Computed values

We ran r2SCAN + T-matrix on a substitutional bismuth impurity at the silicon site (Bi_Si) in 3C-SiC in F-43m (in the q = +1 charge state) (remark: not checked against measurements; the defect's scattering is probably a little low; a charged defect's resonance can depend on the cell's size) and found that its lowest resonant phonon-scattering frequency (sharp or broad, from the scattering phase shifts) is 3.6 THz.
When a substitutional vanadium impurity at the aluminum site in wurtzite AlN in P6_3mc (charge state 0, 2 unpaired spins) is calculated with HSE06 (partly with r2SCAN force constants) + T-matrix (remark: not checked against measurements; leaves out scattering by the defect's spin or reorientation), the lowest resonant phonon-scattering frequency (sharp or broad, from the scattering phase shifts) is 4.9 THz.
We ran PBEsol (partly with r2SCAN force constants) + T-matrix on C on Mg's site in MgO in Fm-3m (charge +2, C relaxed off the site) (remark: not checked against measurements; the defect's scattering is probably a little low; a charged defect's resonance can depend on the cell's size) and found that its lowest resonant phonon-scattering frequency (sharp or broad, from the scattering phase shifts) is 5.5 THz.
When a substitutional tungsten impurity at the boron site (W_B) in c-BN (electrically neutral, paramagnetic with 1 unpaired e⁻) is calculated with HSE06 (partly with r2SCAN force constants) + T-matrix (remark: not checked against measurements; leaves out scattering by the defect's spin or reorientation; from a small supercell, whose images affect the defect strongly; the force constants are rough), the lowest resonant phonon-scattering frequency (sharp or broad, from the scattering phase shifts) is 2.5 THz.
When a substitutional bismuth impurity at the gallium site (Bi_Ga) in cubic GaAs (charge state q = 0) is calculated with r2SCAN + T-matrix (remark: not checked against measurements), the lowest resonant phonon-scattering frequency (sharp or broad, from the scattering phase shifts) is 1.3 THz.